Relaxed structures from a DFT study of Zn on Ga's site at the Sb core of the 90° Shockley partial in GaSb (F-43m)

They can include metastable forms and reference structures, such as a clean host or a free molecule. Learned potentials proposed many of the starting structures, and made any amorphous part.

The defect in the dipole's cell (Ga287Sb288Zn, charge -1), relaxed in r2SCAN:
576
Lattice="21.2393 -21.3152 0.0118 23.7565 21.3152 -0.032 0 0 17.3492" pbc="T T T"
Sb 22.118 -18.206 0.012
Ga 24.594 -17.307 0.011
Sb 24.489 -14.651 0.007
Sb 16.97 -14.638 0.01
Ga 19.48 -13.75 0.013
Ga 26.955 -13.716 0.001
Sb 11.883 -11.091 0.021
Sb 19.443 -11.088 0.009
Sb 26.922 -11.075 -0.001
Ga 21.953 -10.206 0.006
Sb 29.428 -7.559 -0.006
Sb 21.985 -7.548 0.007
Ga 24.492 -6.655 0.002
Ga 31.916 -6.684 0.017
Ga 9.303 -6.618 0.017
Ga 16.985 -6.645 0
Sb 9.211 -3.954 0.018
Sb 24.612 -4 0.002
Sb 31.947 -4.036 0.013
Ga 4.146 -3.1 0.017
Ga 19.658 -3.108 0
Ga 27.109 -3.071 -0.006
Sb 20.013 -0.462 0.001
Ga 1.226 0.45 0.035
Sb 22.864 3.099 -0.003
Sb 38.342 3.063 0.006
Sb 15.52 3.231 -0.001
Ga 25.394 4 -0.004
Ga 40.838 4.016 -0.01
Ga 17.999 4.051 0.001
Sb 33.103 6.611 0.023
Sb 18.07 6.684 0.004
Sb 25.506 6.661 -0.002
Ga 28.028 7.548 0.002
Ga 35.625 7.53 -0.005
Ga 20.555 7.56 -0.003
Sb 20.576 10.208 0.001
Sb 28.063 10.213 -0.002
Ga 15.609 11.046 0.025
Ga 23.063 11.106 -0.008
Ga 30.58 11.1 0.012
Sb 23.023 13.763 -0.01
Sb 30.554 13.77 -0.005
Ga 18.051 14.573 -0.015
Ga 25.513 14.658 -0.012
Sb 25.407 17.315 -0.019
Ga 20.397 18.182 -0.016
Sb 3.769 -0.445 0.099
Ga 8.6 0.431 0.077
Ga 33.036 3.92 0.071
Sb 15.581 13.682 0.067
Ga 34.45 -3.257 0.187
Ga 14.95 0.673 0.341
Sb 34.968 -0.678 0.694
Ga 12.661 0.662 1.337
Sb 37.611 -0.657 1.915
Sb 13.228 -3.859 2.002
Sb 11.879 3.153 2.022
Sb 30.627 -11.098 2.143
Ga 13.174 -6.547 2.094
Ga 15.859 -3.046 2.142
Sb 31.078 -0.479 2.087
Ga 26.294 0.439 2.06
Ga 42.508 0.471 2.14
Sb 26.656 3.093 2.147
Ga 29.232 3.97 2.129
Ga 7.031 4.056 2.12
Ga 14.29 4.145 2.132
Ga 9.418 7.591 2.095
Sb 21.65 17.288 2.149
Ga 24.117 18.195 2.147
Sb 18.384 -18.192 2.178
Ga 20.874 -17.293 2.182
Sb 20.751 -14.64 2.176
Sb 28.19 -14.621 2.152
Ga 15.651 -13.797 2.18
Ga 23.245 -13.754 2.173
Sb 15.65 -11.107 2.171
Sb 23.203 -11.099 2.17
Ga 33.127 -10.284 2.158
Ga 10.622 -10.159 2.193
Ga 18.174 -10.208 2.18
Ga 25.692 -10.199 2.171
Sb 33.111 -7.659 2.163
Sb 10.635 -7.462 2.18
Sb 18.212 -7.535 2.186
Sb 25.719 -7.549 2.168
Ga 20.741 -6.658 2.177
Ga 28.212 -6.66 2.16
Sb 5.454 -3.966 2.195
Sb 20.867 -3.995 2.184
Sb 28.31 -4.008 2.154
Ga 37.995 -3.27 2.166
Ga 23.395 -3.093 2.165
Ga 30.804 -3.121 2.2
Ga 7.962 -3.019 2.231
Sb 16.414 -0.432 2.243
Sb 23.735 -0.445 2.153
Ga 18.907 0.443 2.202
Ga 5.082 0.459 2.25
Sb 4.595 3.102 2.168
Sb 19.153 3.099 2.172
Ga 36.912 3.852 2.167
Ga 21.652 3.995 2.167
Sb 29.296 6.645 2.166
Sb 36.88 6.566 2.155
Sb 21.768 6.652 2.166
Sb 14.354 6.754 2.167
Ga 31.839 7.507 2.203
Ga 16.849 7.558 2.174
Ga 24.267 7.557 2.165
Sb 16.856 10.19 2.188
Sb 24.306 10.219 2.165
Sb 31.868 10.203 2.179
Ga 19.332 11.085 2.17
Ga 26.81 11.117 2.164
Sb 19.289 13.732 2.168
Sb 26.786 13.781 2.16
Ga 21.762 14.635 2.16
Ga 29.294 14.685 2.167
Sb 23.77 20.854 2.158
Ga 35.584 -6.812 2.276
Sb 34.272 2.999 2.282
Sb 35.552 -4.182 2.374
Sb 7.674 -0.356 2.414
Ga 33.509 0.431 2.614
Sb 12.669 -0.379 3.87
Ga 12.08 -2.973 4.226
Sb 41.222 -0.464 4.244
Ga 29.89 0.428 4.226
Ga 38.644 0.449 4.197
Ga 10.674 4.107 4.22
Sb 10.657 6.735 4.248
Sb 22.127 -18.202 4.349
Sb 16.968 -14.652 4.342
Sb 24.481 -14.655 4.342
Ga 19.48 -13.762 4.343
Ga 26.96 -13.766 4.335
Sb 19.447 -11.1 4.341
Sb 26.908 -11.121 4.334
Ga 14.392 -10.159 4.329
Ga 21.956 -10.214 4.339
Ga 29.389 -10.25 4.318
Sb 21.992 -7.556 4.338
Sb 29.382 -7.619 4.327
Sb 14.41 -7.465 4.302
Ga 31.883 -6.85 4.336
Ga 24.494 -6.654 4.334
Sb 31.878 -4.238 4.329
Sb 24.614 -3.999 4.329
Ga 19.623 -3.086 4.348
Ga 27.121 -3.102 4.319
Sb 27.388 -0.45 4.294
Ga 1.246 0.46 4.327
Sb 15.439 3.097 4.276
Sb 22.877 3.101 4.332
Sb 30.43 3.056 4.348
Sb 38.312 3.094 4.316
Sb 8.206 3.228 4.323
Ga 17.927 3.98 4.333
Ga 25.409 3.997 4.312
Ga 40.835 4.002 4.306
Sb 18.039 6.634 4.34
Sb 25.52 6.665 4.326
Ga 20.528 7.527 4.332
Ga 35.624 7.505 4.334
Ga 13.13 7.599 4.334
Ga 28.042 7.565 4.325
Sb 13.119 10.221 4.339
Sb 20.562 10.181 4.332
Sb 28.087 10.239 4.329
Ga 23.047 11.09 4.333
Ga 30.611 11.147 4.337
Sb 23.01 13.747 4.329
Sb 30.619 13.836 4.328
Ga 18.052 14.595 4.346
Ga 25.499 14.643 4.326
Sb 25.383 17.299 4.318
Ga 20.405 18.2 4.313
Ga 24.603 -17.303 4.35
Sb 11.88 -11.108 4.354
Ga 16.958 -6.608 4.353
Ga 9.387 -6.496 4.358
Sb 39.213 -4.072 4.359
Sb 17.047 -3.936 4.363
Sb 9.412 -3.786 4.359
Ga 4.112 -3.115 4.351
Sb 3.755 -0.456 4.351
Sb 19.992 -0.441 4.424
Ga 15.155 0.426 4.391
Ga 22.544 0.449 4.355
Sb 33.089 6.589 4.403
Ga 15.62 11.03 4.365
Sb 15.602 13.657 4.405
Ga 34.284 -3.288 4.546
Ga 33.048 3.888 4.46
Ga 8.789 0.661 4.689
Sb 33.801 -0.694 5.072
Ga 11.072 0.65 5.692
Sb 31.153 -0.671 6.264
Sb 37.663 -0.505 6.433
Ga 42.488 0.456 6.418
Sb 11.82 3.139 6.369
Ga 9.43 7.574 6.438
Sb 18.357 -18.204 6.512
Ga 20.855 -17.308 6.516
Sb 20.739 -14.651 6.516
Sb 28.189 -14.613 6.52
Ga 23.235 -13.767 6.514
Ga 15.701 -13.744 6.51
Sb 15.674 -11.073 6.494
Sb 23.191 -11.111 6.512
Sb 30.632 -11.105 6.484
Ga 33.12 -10.255 6.521
Ga 10.621 -10.168 6.522
Ga 18.196 -10.197 6.507
Ga 25.681 -10.217 6.501
Sb 25.7 -7.569 6.505
Sb 33.111 -7.631 6.531
Sb 10.633 -7.471 6.522
Sb 18.231 -7.534 6.502
Ga 20.756 -6.657 6.505
Ga 28.194 -6.706 6.499
Ga 13.169 -6.553 6.493
Sb 28.255 -4.064 6.5
Sb 5.426 -4.001 6.509
Sb 20.882 -4 6.501
Sb 13.216 -3.861 6.482
Ga 30.747 -3.272 6.478
Ga 37.96 -3.17 6.509
Ga 23.411 -3.1 6.5
Ga 7.921 -3.048 6.506
Sb 23.757 -0.453 6.514
Ga 26.268 0.473 6.487
Sb 4.595 3.115 6.509
Sb 19.13 3.088 6.506
Sb 26.622 3.118 6.501
Ga 14.307 4.001 6.461
Ga 21.643 3.983 6.496
Ga 29.175 4 6.489
Ga 37.034 3.984 6.526
Ga 7.042 4.068 6.519
Sb 14.332 6.65 6.481
Sb 21.761 6.645 6.501
Sb 29.28 6.667 6.504
Sb 36.948 6.655 6.501
Ga 16.819 7.52 6.509
Ga 24.265 7.541 6.495
Ga 31.817 7.542 6.538
Sb 16.844 10.162 6.53
Sb 24.302 10.203 6.498
Sb 31.858 10.225 6.514
Ga 19.326 11.055 6.501
Ga 26.806 11.098 6.498
Sb 19.298 13.701 6.498
Sb 26.773 13.76 6.493
Ga 21.761 14.641 6.495
Ga 29.279 14.655 6.491
Sb 21.654 17.3 6.487
Ga 24.124 18.208 6.486
Sb 23.797 20.87 6.463
Ga 35.597 -6.806 6.58
Sb 35.567 -4.176 6.647
Ga 15.811 -3.006 6.555
Sb 7.334 -0.432 6.612
Ga 18.678 0.448 6.582
Ga 4.854 0.453 6.557
Sb 34.517 3.058 6.633
Sb 16.073 -0.347 6.739
Ga 35.233 0.483 6.949
Sb 11.07 -0.412 8.201
Ga 30.145 0.445 8.541
Sb 14.445 -7.516 8.639
Ga 11.71 -3.004 8.551
Sb 27.555 -0.455 8.596
Sb 41.384 -0.468 8.626
Ga 38.899 0.434 8.553
Sb 30.471 3.09 8.636
Ga 10.688 4.086 8.557
Sb 10.649 6.712 8.606
Ga 13.135 7.55 8.647
Sb 22.118 -18.206 8.687
Ga 24.594 -17.308 8.685
Sb 24.489 -14.651 8.682
Sb 16.972 -14.638 8.684
Ga 19.482 -13.749 8.687
Ga 26.956 -13.718 8.676
Sb 11.88 -11.097 8.695
Sb 19.445 -11.087 8.684
Sb 26.922 -11.076 8.673
Ga 14.404 -10.194 8.668
Ga 21.955 -10.204 8.68
Ga 29.414 -10.207 8.653
Sb 29.428 -7.563 8.669
Sb 21.987 -7.545 8.681
Ga 24.496 -6.653 8.677
Ga 31.921 -6.703 8.691
Ga 9.302 -6.62 8.691
Ga 16.984 -6.646 8.674
Sb 31.966 -4.055 8.691
Sb 39.207 -4.104 8.653
Sb 9.211 -3.955 8.693
Sb 17.107 -3.985 8.668
Sb 24.615 -3.993 8.677
Ga 4.145 -3.1 8.692
Ga 19.659 -3.108 8.675
Ga 27.127 -3.096 8.669
Sb 20.015 -0.461 8.676
Ga 1.226 0.451 8.709
Ga 22.531 0.453 8.659
Sb 8.269 3.108 8.658
Sb 22.859 3.101 8.672
Sb 38.347 3.062 8.68
Sb 15.52 3.231 8.673
Ga 33.072 3.906 8.743
Ga 25.386 4.005 8.672
Ga 40.842 4.017 8.664
Ga 17.999 4.051 8.675
Sb 33.095 6.602 8.697
Sb 18.069 6.684 8.679
Sb 25.503 6.664 8.673
Ga 28.026 7.545 8.677
Ga 35.625 7.521 8.669
Ga 20.554 7.561 8.671
Sb 13.127 10.176 8.657
Sb 20.575 10.208 8.676
Sb 28.062 10.21 8.673
Ga 15.611 11.041 8.699
Ga 23.062 11.106 8.667
Ga 30.579 11.097 8.687
Sb 15.584 13.677 8.741
Sb 23.022 13.763 8.664
Sb 30.554 13.768 8.67
Ga 18.054 14.571 8.659
Ga 25.512 14.659 8.662
Sb 25.406 17.316 8.655
Ga 20.401 18.182 8.658
Sb 3.769 -0.445 8.773
Ga 8.599 0.43 8.752
Ga 34.466 -3.265 8.862
Ga 14.948 0.673 9.015
Sb 34.985 -0.685 9.369
Ga 12.66 0.661 10.011
Sb 37.623 -0.659 10.595
Sb 13.227 -3.86 10.676
Sb 11.879 3.153 10.696
Sb 28.19 -14.622 10.827
Ga 23.245 -13.754 10.848
Sb 15.65 -11.107 10.846
Sb 23.203 -11.099 10.845
Sb 30.628 -11.099 10.818
Ga 33.129 -10.29 10.833
Ga 25.692 -10.2 10.846
Sb 33.115 -7.666 10.839
Sb 25.718 -7.549 10.845
Ga 28.213 -6.669 10.837
Ga 13.173 -6.548 10.768
Sb 28.305 -4.014 10.84
Ga 38.003 -3.274 10.842
Ga 23.398 -3.093 10.845
Ga 15.858 -3.046 10.816
Sb 31.099 -0.498 10.795
Sb 23.736 -0.444 10.827
Ga 26.293 0.455 10.778
Ga 42.508 0.472 10.815
Sb 4.594 3.102 10.843
Sb 19.153 3.099 10.847
Sb 26.642 3.104 10.83
Ga 36.926 3.855 10.842
Ga 21.651 3.997 10.845
Ga 29.216 3.96 10.844
Ga 7.031 4.055 10.795
Ga 14.29 4.144 10.807
Sb 29.296 6.639 10.838
Sb 36.882 6.567 10.831
Sb 21.766 6.653 10.841
Sb 14.354 6.754 10.843
Ga 9.418 7.59 10.77
Ga 16.849 7.557 10.849
Ga 24.266 7.557 10.843
Sb 24.305 10.219 10.84
Ga 19.332 11.085 10.845
Ga 26.809 11.118 10.838
Sb 19.29 13.731 10.844
Sb 26.785 13.781 10.834
Ga 21.763 14.635 10.835
Ga 29.293 14.685 10.841
Sb 21.65 17.288 10.825
Ga 24.118 18.196 10.822
Sb 23.771 20.854 10.833
Sb 18.385 -18.192 10.854
Ga 20.875 -17.293 10.857
Sb 20.752 -14.64 10.851
Ga 15.653 -13.796 10.854
Ga 10.621 -10.163 10.868
Ga 18.175 -10.208 10.855
Sb 10.634 -7.464 10.854
Sb 18.213 -7.534 10.861
Ga 35.589 -6.819 10.949
Ga 20.743 -6.657 10.853
Sb 5.454 -3.966 10.869
Sb 20.869 -3.994 10.858
Ga 30.803 -3.156 10.864
Ga 7.962 -3.019 10.905
Sb 16.413 -0.432 10.916
Ga 18.906 0.444 10.876
Ga 5.082 0.459 10.924
Ga 31.84 7.502 10.882
Sb 16.856 10.189 10.863
Sb 31.867 10.2 10.853
Sb 35.561 -4.19 11.049
Sb 34.282 3.008 10.968
Sb 7.673 -0.356 11.089
Ga 33.546 0.439 11.281
Sb 12.669 -0.38 12.544
Ga 12.08 -2.974 12.9
Sb 41.224 -0.464 12.92
Ga 29.898 0.417 12.945
Ga 38.648 0.449 12.879
Ga 10.674 4.107 12.895
Sb 10.657 6.735 12.924
Sb 22.127 -18.202 13.024
Ga 24.603 -17.303 13.025
Sb 16.968 -14.652 13.017
Sb 24.482 -14.655 13.017
Ga 19.48 -13.761 13.018
Ga 26.96 -13.765 13.01
Sb 11.88 -11.108 13.029
Sb 19.448 -11.1 13.016
Sb 26.908 -11.12 13.009
Ga 14.391 -10.159 13.004
Ga 21.957 -10.214 13.014
Ga 29.39 -10.249 12.993
Sb 21.992 -7.556 13.013
Sb 29.383 -7.619 13.005
Sb 14.41 -7.465 12.977
Ga 31.884 -6.849 13.006
Ga 24.495 -6.653 13.011
Ga 16.957 -6.608 13.027
Ga 9.387 -6.496 13.032
Sb 31.879 -4.237 13.007
Sb 39.214 -4.074 13.038
Sb 24.615 -3.999 13.008
Sb 17.047 -3.936 13.036
Sb 9.412 -3.786 13.033
Ga 4.112 -3.115 13.025
Ga 19.622 -3.086 13.023
Ga 27.121 -3.101 13.01
Sb 3.755 -0.456 13.026
Sb 27.393 -0.45 12.992
Ga 1.246 0.46 13.003
Ga 22.541 0.451 13.034
Sb 15.439 3.097 12.951
Sb 22.876 3.102 13.009
Sb 30.429 3.051 13.043
Sb 38.313 3.094 12.996
Sb 8.206 3.228 12.998
Ga 17.927 3.98 13.009
Ga 25.408 3.997 13.01
Ga 40.836 4.003 12.982
Sb 18.039 6.634 13.016
Sb 25.52 6.665 13.003
Ga 20.528 7.528 13.009
Ga 35.623 7.505 13.011
Ga 13.13 7.599 13.01
Ga 28.041 7.566 13.001
Sb 13.119 10.221 13.016
Sb 20.562 10.181 13.008
Sb 28.087 10.239 13
Ga 15.62 11.03 13.041
Ga 23.047 11.09 13.009
Ga 30.611 11.147 13.011
Sb 23.01 13.747 13.004
Sb 30.619 13.836 13.002
Ga 18.052 14.594 13.022
Ga 25.499 14.643 13
Sb 25.383 17.299 12.993
Ga 20.406 18.199 12.989
Sb 19.99 -0.441 13.096
Ga 15.155 0.426 13.065
Ga 33.045 3.888 13.146
Sb 33.088 6.588 13.082
Sb 15.602 13.656 13.082
Ga 34.288 -3.293 13.211
Ga 8.789 0.661 13.364
Sb 33.793 -0.704 13.726
Ga 11.072 0.65 14.366
Sb 31.196 -0.636 14.973
Sb 11.82 3.139 15.044
Ga 30.747 -3.225 15.137
Sb 37.659 -0.504 15.111
Ga 42.488 0.456 15.096
Ga 14.307 4.001 15.136
Ga 9.429 7.576 15.113
Sb 23.797 20.87 15.138
Sb 18.356 -18.204 15.188
Ga 20.854 -17.308 15.191
Sb 20.739 -14.651 15.191
Sb 28.189 -14.612 15.194
Ga 23.235 -13.766 15.189
Ga 15.699 -13.745 15.184
Sb 15.673 -11.073 15.169
Sb 23.192 -11.11 15.186
Sb 30.632 -11.103 15.16
Ga 10.622 -10.165 15.197
Ga 18.195 -10.197 15.182
Ga 25.682 -10.215 15.176
Ga 33.118 -10.248 15.196
Sb 25.703 -7.566 15.181
Sb 33.106 -7.623 15.207
Sb 10.634 -7.469 15.197
Sb 18.231 -7.535 15.177
Ga 20.755 -6.657 15.18
Ga 28.196 -6.694 15.175
Ga 13.169 -6.552 15.167
Sb 28.262 -4.054 15.186
Sb 5.427 -4.001 15.184
Sb 20.88 -4.001 15.175
Sb 13.217 -3.86 15.156
Ga 37.955 -3.168 15.184
Ga 23.407 -3.1 15.179
Ga 7.922 -3.047 15.181
Ga 15.812 -3.006 15.229
Sb 23.752 -0.454 15.186
Ga 4.854 0.454 15.232
Ga 26.266 0.456 15.2
Sb 4.595 3.115 15.184
Sb 19.13 3.088 15.182
Sb 26.636 3.108 15.183
Ga 21.643 3.981 15.174
Ga 29.191 4.009 15.2
Ga 37.024 3.983 15.202
Ga 7.042 4.069 15.194
Sb 21.762 6.644 15.176
Sb 14.332 6.651 15.157
Sb 29.281 6.674 15.176
Sb 36.947 6.655 15.178
Ga 16.819 7.521 15.185
Ga 24.266 7.542 15.173
Ga 31.817 7.546 15.218
Sb 16.844 10.163 15.207
Sb 24.303 10.204 15.173
Sb 31.86 10.228 15.189
Ga 19.326 11.055 15.177
Ga 26.807 11.097 15.171
Sb 19.298 13.701 15.175
Sb 26.774 13.76 15.167
Ga 21.761 14.642 15.171
Ga 29.279 14.655 15.165
Sb 21.653 17.3 15.163
Ga 24.124 18.207 15.162
Ga 35.593 -6.8 15.255
Sb 35.561 -4.171 15.325
Sb 7.334 -0.432 15.287
Ga 18.678 0.448 15.257
Sb 34.507 3.061 15.32
Sb 16.073 -0.347 15.412
Ga 35.223 0.482 15.608
Sb 11.071 -0.411 16.876
Ga 11.711 -3.003 17.226
Ga 38.896 0.436 17.229
Zn 30.137 0.464 17.209
Ga 10.688 4.087 17.231
Ga 14.406 -10.19 17.342
Ga 29.413 -10.203 17.328
Sb 14.446 -7.513 17.313
Sb 39.203 -4.102 17.329
Sb 17.106 -3.984 17.343
Sb 27.595 -0.464 17.269
Sb 41.38 -0.467 17.301
Ga 22.529 0.45 17.334
Sb 8.269 3.109 17.332
Sb 30.482 3.06 17.309
Sb 10.649 6.713 17.281
Ga 13.134 7.554 17.322
Sb 13.125 10.181 17.331
